Calculated properties

At the r2SCAN level, B on Ga's site next to Mn on Ga's site in wurtzite GaN (space group P63mc) (charge 0, C1 symmetry, local vibrational mode: the 3rd highest of 9) (remark: may lie within the host's longitudinal optical band) shows a ¹¹B→¹⁰B isotope shift of the harmonic frequency for the defect's B atom of 13.0 cm^-1. According to r2SCAN, a Si_Ge-Si_Ge pair in germanium (at the measured lattice, charge 0, D3d symmetry, local vibrational mode: the highest of 3, shared by the defect's Si and Si) has a Δω_harm (²⁸Si → ³⁰Si, both defect Si atoms) of -14.7 cm^-1. According to r2SCAN, a Ga_Si-Mg_Si pair in 4H-carborundum (4H polytype, charge 0, Cs symmetry, local vibrational mode: the 3rd highest of 3, mostly of atoms other than the defect's Mg, in a phonon gap) (remark: its lab check passed, but had no case like this) has a harmonic wavenumber shift Δν̃ of the ²⁶Mg-labelled defect relative to the ²⁴Mg defect of -0.8 cm^-1. According to r2SCAN, a Ti_Hf-H_i pair in hafnium orthosilicate (space group I4_1/amd) (charge 0, C1 symmetry, local vibrational mode: the highest of 3, mainly a stretch of O-H) has a change in harmonic wavenumber upon deuteration at the defect's H site of -926.0 cm^-1, a harmonic H/D frequency ratio with the defect's H replaced by D of 1.374 and a Δω_harm (¹⁶O → ¹⁸O at an O site 0.98 Å from the defect H) of -10.8 cm^-1. At the r2SCAN level, Se on S's site next to interstitial H in 2H-MoS2 (space group P63/mmc) (2H polytype, at the measured lattice, charge 0, C1 symmetry, local vibrational mode: the highest of 3, mainly a stretch of S-H) shows a change in harmonic wavenumber upon deuteration at the defect's H site of -590.3 cm^-1, a harmonic H/D frequency ratio with the defect's H replaced by D of 1.396 and an isotopic shift of the harmonic frequency on replacing ³²S with ³⁴S at one site 1.40 Å from the H atom of the defect of -1.5 cm^-1. At the r2SCAN level, an In_Sn-N_O pair in rutile stannic oxide (space group P4_2/mnm) (charge +4, C1 symmetry, local vibrational mode: the highest of 4, mainly a stretch of O-N) (remark: its lab check passed, but had no case like this) shows a ν_harm(¹⁵N) − ν_harm(¹⁴N) for isotopic substitution of the defect N of -22.0 cm^-1 and a Δω_harm (¹⁶O → ¹⁸O at an O site 1.26 Å from the defect N) of -26.0 cm^-1. At the r2SCAN level, a Ge_Y-N_O pair in cubic yttrium(III) oxide (charge +1, C1 symmetry, local vibrational mode: the 2nd highest of 4, mainly a stretch of Ge-N) (remark: its lab check passed, but had no case like this) shows a ν_harm(¹⁵N) − ν_harm(¹⁴N) for isotopic substitution of the defect N of -6.6 cm^-1 and a Δω_harm (¹⁶O → ¹⁸O at an O site 3.03 Å from the defect N) of -12.2 cm^-1. At the r2SCAN level, Si on Ge's site next to Si on Ge's site in α-quartz GeO2 (space group P3121) (charge 0, C1 symmetry, local vibrational mode: the 3rd highest of 16) (remark: its lab check passed, but had no case like this; may lie within the host's longitudinal optical band) shows a Δω_harm (²⁸Si → ³⁰Si, both defect Si atoms) of -7.5 cm^-1. According to r2SCAN, a B_Si-Cr_i pair in elemental silicon (charge +1, Cs but nearly C3v symmetry, local vibrational mode: the highest of 2) (remark: a nearby empty level may soften the modes too much) has a ¹¹B→¹⁰B isotope shift of the harmonic frequency for the defect's B atom of 28.0 cm^-1 and a harmonic frequency shift on substituting ³⁰Si for ²⁸Si at a neighboring site 2.08 Å from the defect B atom of -1.9 cm^-1. According to r2SCAN, a C_As-H_i pair in cubic boron monoarsenide (space group F-43m) (charge 0, C3v symmetry, local vibrational mode: the 7th highest of 9, in a phonon gap) (remark: its lab check passed, but had no case like this) has a ¹²C→¹³C isotope shift of the harmonic frequency for the defect's C atom of -2.6 cm^-1. According to r2SCAN, an O_i-O_i pair in monoclinic zirconium oxide (charge -2, C1 symmetry, local vibrational mode: the only one, mainly a stretch of O-O) (remark: its lab check passed, but had no case like this) has a ¹⁶O → ¹⁸O isotope shift of the harmonic frequency (both defect O atoms substituted) of -52.8 cm^-1. According to r2SCAN, a C_N-H_i pair in aluminium nitride (charge +4, C1 symmetry, local vibrational mode: the 3rd highest of 4, a bend or wag of H across its bond to C) (remark: the structure may be metastable in r2SCAN) has a ¹²C→¹³C isotope shift of the harmonic frequency for the defect's C atom of -4.3 cm^-1 and a change in harmonic vibrational frequency upon ¹⁵N labeling of one ¹⁴N located 1.64 Å from the C of the defect of -2.0 cm^-1. According to r2SCAN, a Si_In-O_i pair in cubic indium sesquioxide (charge +1, C1 symmetry, local vibrational mode: the 3rd highest of 5 found about its light atoms, mainly a stretch of O-Si) (remark: its lab check passed, but had no case like this) has a harmonic vibrational frequency shift on substituting ³⁰Si for the defect's ²⁸Si of -8.4 cm^-1, a harmonic ¹⁶O → ¹⁸O isotope shift for the defect O atom of -2.1 cm^-1 and a Δω_harm (¹⁶O → ¹⁸O at an O site 1.72 Å from the defect Si) of -13.3 cm^-1. According to r2SCAN, a H_i-H_i pair in gallium(III) antimonide (charge 0, C1 but nearly Cs symmetry, local vibrational mode: the 4th highest of 4, mainly a rattling of the whole H2 molecule) has an isotope shift of the harmonic frequency on replacing both H atoms of the defect with D of -167.3 cm^-1 and a harmonic H/D frequency ratio with both H atoms of the defect replaced by D of 1.405. According to r2SCAN, a V_In-H_i pair in CuAu-I ordered As2GaIn (In and Ga in alternate (001) planes (the real alloy is mostly random), charge -2, Cs symmetry, local vibrational mode: the 2nd highest of 3, a bend or wag of H across its bond to As) has a change in harmonic wavenumber upon deuteration at the defect's H site of -163.5 cm^-1 and a harmonic H/D frequency ratio with the defect's H replaced by D of 1.393. According to r2SCAN, N on P's site next to interstitial H in zinc-blende GaP (space group F-43m) (charge 0, C3v symmetry, local vibrational mode: the 3rd highest of 4, 2-fold degenerate) has a change in harmonic wavenumber upon deuteration at the defect's H site of -13.1 cm^-1, a harmonic H/D frequency ratio with the defect's H replaced by D of 1.028 and a ν_harm(¹⁵N) − ν_harm(¹⁴N) for isotopic substitution of the defect N of -14.0 cm^-1.